Simulation summary

We ran r2SCAN meta-GGA on N8 Ta5 V3 (Amm2, no. 38) and found that its formation energy is -1.2 eV/atom.